| Compound | Symmetry | Case | Method | Shortest Zn–Se separation, defect charge 0 [Å] | Zn off-site displacement, q = 0 [Å] | Shortest Zn–Se separation, defect charge -2 [Å] | Zn off-site displacement, q = -2 [Å] |
|---|---|---|---|---|---|---|---|
| alpha-GeSe | Pnma | Zn on Ge's site | HSE | 2.38 | 0.82 | 2.60 | 0.43 |